Calculated properties

Q: What does harmonic transition-state theory on rev-vdW-DF2 give for the reaction MoH* + H* → Mo* + H2* on Mo/Si-terminated tetragonal MoSi2(110) (remark: this method missed its lab check on barriers)?
A: The log10 of the forward rate constant in s⁻¹ at 200 °C, per site at unit coverages is 9.0, the log10 of the forward rate constant in s⁻¹ at 300 °C, per site at unit coverages is 9.7, the log10 of the forward rate constant in s⁻¹ at 400 °C, per site at unit coverages is 10.2 and the lg(k_rev/s⁻¹) at 300 °C, site-normalised, unit coverages is 11.7.

Task: estimate the harmonic transition-state theory on RPBE//rev-vdW-DF2 result for the reaction Ti(N(CH3)2)3(Cp)* → Ti(N(CH3)2)3* + (Cp)* on Si-terminated C54-TiSi2(111) precovered with 8.8 Cl per nm² (slab area 1.82 × 10⁻¹⁴ cm² per cell) (remark: the surface itself rearranges; the layer rearranges into a lower form than its reference; an adsorbed state may be short-lived; counts from the reactant's rearranged layer; may include a further rebuilding of the surface; a lower path may have been missed; may be too fast, as any rise to the separated fragments isn't counted; the reactant is unbound in this method, so this means little).
Answer: decadic logarithm of the forward rate coefficient in s⁻¹ at 200 °C -6.9, decadic logarithm of the forward rate coefficient in s⁻¹ at 300 °C -3.3 and decadic logarithm of the forward rate coefficient in s⁻¹ at 400 °C -0.8

Q: What does harmonic transition-state theory on RPBE//rev-vdW-DF2 give for the reaction Ni(CH2CHCH2)* → Ni* + CH2CHCH2* on Si-terminated NiSi2(111) precovered with 15.6 Ni per nm² (slab area 1.15 × 10⁻¹⁴ cm² per cell) (remark: the saddle has no imaginary mode on a rigid slab; DFT didn't follow the whole path)?
A: The decadic logarithm of the forward rate coefficient in s⁻¹ at 200 °C is -2.9, the decadic logarithm of the forward rate coefficient in s⁻¹ at 300 °C is -0.3, the decadic logarithm of the forward rate coefficient in s⁻¹ at 400 °C is 1.5 and the lg(k_rev/s⁻¹) at 300 °C, site-normalised, unit coverages is 6.5.

Q: What does harmonic transition-state theory on r2SCAN+rVV10//rev-vdW-DF2 give for the elementary step HCO* → CO* + H* on the Al/Cu-terminated η2-CuAl(001) surface, with cell axes ordered b < c < a (remark: the same calculation in rev-vdW-DF2 missed its lab check on barriers)?
A: The decadic logarithm of the forward rate coefficient in s⁻¹ at 200 °C is 5.5, the decadic logarithm of the forward rate coefficient in s⁻¹ at 300 °C is 7.0, the decadic logarithm of the forward rate coefficient in s⁻¹ at 400 °C is 8.1 and the lg(k_rev/s⁻¹) at 300 °C, site-normalised, unit coverages is 11.5.

Q: What does harmonic transition-state theory on rev-vdW-DF2 give for the dissociation of Ru(acac)3* into Ru(acac)2* and acac* on Ru(0001) with 5.0 preadsorbed O atoms per nm² (1.59 nm² cell, acac: acetylacetonate) (remark: this method missed its lab check on clean surfaces' barriers; the barrier may be far too high, as the path may not begin at the reactant's lowest pose; DFT didn't follow the whole path; may be too fast, as any rise to the separated fragments isn't counted)?
A: The decadic logarithm of the forward rate coefficient in s⁻¹ at 200 °C is 0.9, the decadic logarithm of the forward rate coefficient in s⁻¹ at 300 °C is 2.9 and the decadic logarithm of the forward rate coefficient in s⁻¹ at 400 °C is 4.4.

Q: What does harmonic transition-state theory on optB88-vdW//rev-vdW-DF2 give for HCOOH* → CHOH* + O* on Mo(321) precovered with 10.8 F/nm² (slab area 1.11 × 10⁻¹⁴ cm² per cell) (remark: the same calculation in rev-vdW-DF2 missed its lab check on clean surfaces' barriers)?
A: The decadic logarithm of the forward rate coefficient in s⁻¹ at 200 °C is 8.8, the decadic logarithm of the forward rate coefficient in s⁻¹ at 300 °C is 9.3, the decadic logarithm of the forward rate coefficient in s⁻¹ at 400 °C is 9.7 and the lg(k_rev/s⁻¹) at 300 °C, site-normalised, unit coverages is 4.8.

Q: What does harmonic transition-state theory on RPBE//rev-vdW-DF2 give for the reaction Rh(MeCp)(chd)* → Rh(cyclo[CH2CHCHCHCHCH])(MeCp)* + H* on Rh(111) precovered with 7.6 CO per nm² (1.57 nm² cell, chd: 1,3-cyclohexadiene) (remark: the barrier may be too high, as the path starts above the reactants' lowest state; may be too fast, as any rise to the separated fragments isn't counted; the reactant is unbound in this method, so this means little)?
A: The decadic logarithm of the forward rate coefficient in s⁻¹ at 200 °C is 12.1, the decadic logarithm of the forward rate coefficient in s⁻¹ at 300 °C is 12.3 and the decadic logarithm of the forward rate coefficient in s⁻¹ at 400 °C is 12.4.

Q: What does harmonic transition-state theory on r2SCAN+rVV10//rev-vdW-DF2 give for the reaction Al(C2H5)3* → Al(C2H5)2* + C2H5* on Al-terminated γ-TiAl(110) precovered with 6.6 C2H5 per nm² (slab area 1.37 × 10⁻¹⁴ cm² per cell) (remark: the same calculation in rev-vdW-DF2 missed its lab check on clean surfaces' barriers; the surface itself rearranges; an adsorbed state may be short-lived; the barrier may be too high, as the path starts above the reactants' lowest state; the saddle has no imaginary mode on a rigid slab; the layer rearranges into a higher form than its reference, and a lower one may exist; may include a further rebuilding of the surface; the slab's lower magnetic state isn't used; may be too fast, as any rise to the separated fragments isn't counted)?
A: The decadic logarithm of the forward rate coefficient in s⁻¹ at 200 °C is -21.7, the decadic logarithm of the forward rate coefficient in s⁻¹ at 300 °C is -16.4 and the decadic logarithm of the forward rate coefficient in s⁻¹ at 400 °C is -12.6.

Task: estimate the harmonic transition-state theory on rev-vdW-DF2 result for the reaction Al(N(CH3)2)(CH3)* → Al(N(CH3)2)* + CH3* on Al-terminated D023-ZrAl3(110) (remark: this method missed its lab check on barriers).
Answer: decadic logarithm of the forward rate coefficient in s⁻¹ at 200 °C 4.2, decadic logarithm of the forward rate coefficient in s⁻¹ at 300 °C 5.6, decadic logarithm of the forward rate coefficient in s⁻¹ at 400 °C 6.6 and lg(k_rev/s⁻¹) at 300 °C, site-normalised, unit coverages 11.4

Task: estimate the harmonic transition-state theory on rev-vdW-DF2 result for decomposition of Si3H8* to SiH3SiHSiH3* + H* on Ni/Si-terminated NiSi(111) preloaded with 1.9 (Cp)/nm² (slab area 1.54 × 10⁻¹⁴ cm² per cell) (remark: this method missed its lab check on clean surfaces' barriers; the saddle has no imaginary mode on a rigid slab; getting through the layer probably has a higher barrier).
Answer: decadic logarithm of the forward rate coefficient in s⁻¹ at 200 °C 11.7, decadic logarithm of the forward rate coefficient in s⁻¹ at 300 °C 11.6, decadic logarithm of the forward rate coefficient in s⁻¹ at 400 °C 11.6, lg(k_rev/s⁻¹) at 300 °C, site-normalised, unit coverages 0.1 and log10 of the reactive sticking coefficient at 300 °C, neglecting site blocking by the layer -0.4

Task: estimate the harmonic transition-state theory on r2SCAN+rVV10//rev-vdW-DF2 result for *SiH3Cl → *SiH2Cl + *H on the Si/Ti-terminated Ti5Si3(0001) facet (remark: the same calculation in rev-vdW-DF2 missed its lab check on barriers; run without spin, with rev-vdW-DF2's change with spin added; the program warned about an electronic state; the saddle has no imaginary mode on a rigid slab; the barrier may be too low, as DFT didn't follow the whole path; it probably has a faster way to split).
Answer: decadic logarithm of the forward rate coefficient in s⁻¹ at 200 °C 9.3, decadic logarithm of the forward rate coefficient in s⁻¹ at 300 °C 9.9, decadic logarithm of the forward rate coefficient in s⁻¹ at 400 °C 10.4 and lg(k_rev/s⁻¹) at 300 °C, site-normalised, unit coverages -0.2

Task: estimate the harmonic transition-state theory on RPBE//rev-vdW-DF2 result for the dissociation of adsorbed Si3H8 into adsorbed SiH3SiH2SiH2 and H on the Cl-covered, Si-terminated CoSi2(111) surface (9.0 Cl nm⁻²) (slab area 1.12 × 10⁻¹⁴ cm² per cell) (remark: the surface itself rearranges; the layer rearranges into a higher form than its reference, and a lower one may exist; may include a further rebuilding of the surface; a lower path may have been missed; the reactant is unbound in this method, so this means little).
Answer: decadic logarithm of the forward rate coefficient in s⁻¹ at 200 °C -19.8, decadic logarithm of the forward rate coefficient in s⁻¹ at 300 °C -14.3 and decadic logarithm of the forward rate coefficient in s⁻¹ at 400 °C -10.4

Task: estimate the harmonic transition-state theory on RPBE//rev-vdW-DF2 result for the reaction Ru(acac)2(CO)2* → Ru(acac)(CO)2* + acac* on Al-terminated RuAl(100) precovered with 4.3 C2H5 per nm² (1.61 nm² cell, acac: acetylacetonate) (remark: only an estimate, as no saddle converged; may be too fast, as any rise to the separated fragments isn't counted; the reactant is unbound in this method, so this means little).
Answer: decadic logarithm of the forward rate coefficient in s⁻¹ at 200 °C 13.0, decadic logarithm of the forward rate coefficient in s⁻¹ at 300 °C 13.1 and decadic logarithm of the forward rate coefficient in s⁻¹ at 400 °C 13.1

Task: estimate the harmonic transition-state theory on optB88-vdW//rev-vdW-DF2 result for AlHF2(ads) → AlF2(ads) + H(ads) on the Pt(111) surface (remark: the same calculation in rev-vdW-DF2 missed its lab check on barriers; the saddle is mainly another motion than the bond's breaking).
Answer: decadic logarithm of the forward rate coefficient in s⁻¹ at 200 °C 12.6, decadic logarithm of the forward rate coefficient in s⁻¹ at 300 °C 12.6, decadic logarithm of the forward rate coefficient in s⁻¹ at 400 °C 12.6, lg(k_rev/s⁻¹) at 300 °C, site-normalised, unit coverages -0.9 and log10 of the reaction probability per gas-surface collision at 300 °C 0.0

Q: What does harmonic transition-state theory on RPBE//rev-vdW-DF2 give for the step HfF4* + SiCl3* → HfF3* + SiCl3F* on the Si-terminated (210) facet of HfSi (axes b < c < a) (remark: further bonds break past the saddle)?
A: The log10 of the forward rate constant in s⁻¹ at 200 °C, per site at unit coverages is -4.0, the log10 of the forward rate constant in s⁻¹ at 300 °C, per site at unit coverages is -1.0, the log10 of the forward rate constant in s⁻¹ at 400 °C, per site at unit coverages is 1.0 and the lg(k_rev/s⁻¹) at 300 °C, site-normalised, unit coverages is 12.8.

Task: estimate the harmonic transition-state theory on RPBE//rev-vdW-DF2 result for Al(C2H5)Cl(ads) → AlCl(ads) + C2H5(ads) on Ni2Al3(10-11) with Al termination (remark: the barrier may be too low, as DFT didn't follow the whole path).
Answer: decadic logarithm of the forward rate coefficient in s⁻¹ at 200 °C 7.8, decadic logarithm of the forward rate coefficient in s⁻¹ at 300 °C 8.5, decadic logarithm of the forward rate coefficient in s⁻¹ at 400 °C 9.1 and lg(k_rev/s⁻¹) at 300 °C, site-normalised, unit coverages 3.6

Task: estimate the harmonic transition-state theory on RPBE//rev-vdW-DF2 result for the reaction AlH3(N(CH3)3)* → AlH2(N(CH3)3)* + H* on Al/Rh-terminated RhAl(110) precovered with 15.8 Rh per nm² (slab area 1.01 × 10⁻¹⁴ cm² per cell) (remark: an adsorbed state may be short-lived; it may split as it lands; may be too fast, as any rise to the separated fragments isn't counted).
Answer: decadic logarithm of the forward rate coefficient in s⁻¹ at 200 °C 12.6, decadic logarithm of the forward rate coefficient in s⁻¹ at 300 °C 12.7 and decadic logarithm of the forward rate coefficient in s⁻¹ at 400 °C 12.8

Task: estimate the harmonic transition-state theory on RPBE//rev-vdW-DF2 result for the fragmentation Ta(CH3)(NH)Cl(a) → Ta(CH3)Cl(a) + NH(a) on (10-11)-oriented ε-TaN with nitrogen termination (remark: the saddle has no imaginary mode on a rigid slab).
Answer: decadic logarithm of the forward rate coefficient in s⁻¹ at 200 °C 1.9, decadic logarithm of the forward rate coefficient in s⁻¹ at 300 °C 3.7, decadic logarithm of the forward rate coefficient in s⁻¹ at 400 °C 5.0 and lg(k_rev/s⁻¹) at 300 °C, site-normalised, unit coverages 7.6

Task: estimate the harmonic transition-state theory on RPBE//rev-vdW-DF2 result for the reaction H2* → 2 H* on Si-terminated PtSi(011) (axes b < a < c) precovered with 15.8 Si per nm² (slab area 1.58 × 10⁻¹⁴ cm² per cell) (remark: the search may have missed a lower arrangement of the layer).
Answer: decadic logarithm of the forward rate coefficient in s⁻¹ at 200 °C 1.7, decadic logarithm of the forward rate coefficient in s⁻¹ at 300 °C 3.0, decadic logarithm of the forward rate coefficient in s⁻¹ at 400 °C 3.9 and log10 of the reaction probability per gas-surface collision at 300 °C -8.8

Task: estimate the harmonic transition-state theory on optB88-vdW//rev-vdW-DF2 result for the reaction Cu(P(CH3)3)(Cp)* → Cu(cyclo[CCHCHCHCH])(P(CH3)3)* + H* on Al/Cu-terminated θ-CuAl2(101) (remark: the same calculation in rev-vdW-DF2 missed its lab check on barriers; a bond is so stretched that an adsorbate may be little more than its pieces).
Answer: decadic logarithm of the forward rate coefficient in s⁻¹ at 200 °C 1.0, decadic logarithm of the forward rate coefficient in s⁻¹ at 300 °C 3.1 and decadic logarithm of the forward rate coefficient in s⁻¹ at 400 °C 4.6

Q: What does harmonic transition-state theory on r2SCAN+rVV10//rev-vdW-DF2 give for AlCl3(ad) → AlCl2(ad) + Cl(ad) on Al/Sc-terminated Al3Sc(111) precovered with N(CH3)2 at 4.3 × 10¹⁴ cm⁻² (slab area 1.16 × 10⁻¹⁴ cm² per cell) (remark: the same calculation in rev-vdW-DF2 missed its lab check on clean surfaces' barriers; the layer rearranges into a higher form than its reference, and a lower one may exist; the saddle has no imaginary mode on a rigid slab; the surface itself rearranges; may be too fast, as any rise to the separated fragments isn't counted)?
A: The decadic logarithm of the forward rate coefficient in s⁻¹ at 200 °C is 7.2, the decadic logarithm of the forward rate coefficient in s⁻¹ at 300 °C is 8.0 and the decadic logarithm of the forward rate coefficient in s⁻¹ at 400 °C is 8.6.

Q: What does harmonic transition-state theory on optB88-vdW//rev-vdW-DF2 give for RuCl2(CO)3* → RuCl(CO)3* + Cl* on Ru/Si-terminated CsCl-type RuSi(110) with 14.4 Si/nm² preadsorbed (slab area 0.97 × 10⁻¹⁴ cm² per cell) (remark: the same calculation in rev-vdW-DF2 missed its lab check on clean surfaces' barriers; the surface itself rearranges; may be too fast, as any rise to the separated fragments isn't counted)?
A: The decadic logarithm of the forward rate coefficient in s⁻¹ at 200 °C is 6.5, the decadic logarithm of the forward rate coefficient in s⁻¹ at 300 °C is 7.6, the decadic logarithm of the forward rate coefficient in s⁻¹ at 400 °C is 8.4 and the log10 of the reaction probability per gas-surface collision at 300 °C is 0.0.

Task: estimate the harmonic transition-state theory on rev-vdW-DF2 result for the reaction Hf(NH3)I4* → Hf(NH3)I3* + I* on Hf/N-terminated HfN(100) (remark: this method missed its lab check on barriers).
Answer: decadic logarithm of the forward rate coefficient in s⁻¹ at 200 °C 7.4, decadic logarithm of the forward rate coefficient in s⁻¹ at 300 °C 8.3, decadic logarithm of the forward rate coefficient in s⁻¹ at 400 °C 8.9 and lg(k_rev/s⁻¹) at 300 °C, site-normalised, unit coverages 11.3

Q: What does harmonic transition-state theory on rev-vdW-DF2 give for the reaction AlH3(N(CH3)3)* → AlH2(N(CH3)3)* + H* on Al/Ni-terminated NiAl(110) precovered with 3.0 Me-amd per nm² (1.64 nm² cell, Me-amd: N,N'-dimethylacetamidinate) (remark: this method missed its lab check on clean surfaces' barriers; getting through the layer probably has a higher barrier; may be too fast, as any rise to the separated fragments isn't counted)?
A: The decadic logarithm of the forward rate coefficient in s⁻¹ at 200 °C is 8.7, the decadic logarithm of the forward rate coefficient in s⁻¹ at 300 °C is 8.9, the decadic logarithm of the forward rate coefficient in s⁻¹ at 400 °C is 9.1 and the log10 of the reactive sticking coefficient at 300 °C, neglecting site blocking by the layer is -3.7.